Compound; Symmetry; Method; Volume [Å³/atom]
orthorhombic CdF2ORb2; Immm, orthorhombic; r²SCAN+rVV10; 19.6
LiPd2H4; Fd-3m; r²SCAN; 9.3
tetragonal Cu2Nd2O6Sr; I4/mmm, tetragonal; r²SCAN; 12.9
orthorhombic Hf2N4Ti; Cmc21, orthorhombic; r²SCAN+rVV10; 11.0